Computed values

DFT-HSE06 run on ClF in Cmc2_1, No. 36 finished: theoretical E_g = 3.80 eV
DFT-r2SCAN run on Y5C3P in Cm finished: mass density = 4.35 g/cm^3, energy above the convex hull of competing phases = 123 meV atom⁻¹, E_coh per atom = 5.84 eV per atom, electronic DOS g(E_F) = 0.44 per eV per atom
r2SCAN+rVV10 run on YNiTiS5 in P3 finished: mass density = 3.68 g/cm^3, energy above the convex hull of competing phases = 112 meV atom⁻¹, E_coh per atom = 5.06 eV per atom, electronic DOS g(E_F) = 0.28 per eV per atom
DFT-r2SCAN run on Pt8ReO32PS6 in P2, No. 3, (100)-oriented surface finished: surface energy = 0.45 J/m2
DFT-r2SCAN run on YCu3O3 in Pnna finished: magnetic moment per atom = 0.00 Bohr magnetons per atom
r2SCAN+U run on Ag3NiNbO5 in P2/c (remark: the magnetic order is undecided) finished: max. atomic moment = 1.68 μB, magnetic polarization J = 0.00 T, FM stabilisation energy against the most favourable competing order = 0.0 meV per magnetic atom
DFT-r2SCAN run on HfCoYN3 in Pnma, No. 62 finished: mass density = 8.93 g/cm^3, energy above the convex hull of competing phases = 60 meV atom⁻¹, E_coh per atom = 6.26 eV per atom, electronic DOS g(E_F) = 0.17 per eV per atom
DFT-r2SCAN run on Al4CoFe3 in Cmmm, No. 65 finished: volume = 12.2 Å^3/atom
DFT-r2SCAN run on InMnCrTi4Sb in Pmm2, No. 25, (112)-oriented surface finished: surface energy = 1.36 J/m2
DFT-r2SCAN run on CuZr2N3 in P2/c finished: mass density = 6.15 g/cm^3, energy above the convex hull of competing phases = 104 meV atom⁻¹, E_coh per atom = 6.24 eV per atom
DFT-r2SCAN run on Ga5Cu3Mn8 in P4/mmm, No. 123 finished: mass density = 7.38 g/cm^3, energy above the convex hull of competing phases = 28 meV atom⁻¹, E_coh per atom = 3.40 eV per atom, electronic DOS g(E_F) = 0.28 per eV per atom
r2SCAN+DMFT at 600 K with a fixed double counting, paramagnetic run on FeTi3N in Pm-3m, No. 221, double counting: fixed, bands: r2scan, kelvin: 600 finished: paramagnetic DMFT band gap = 0.0 eV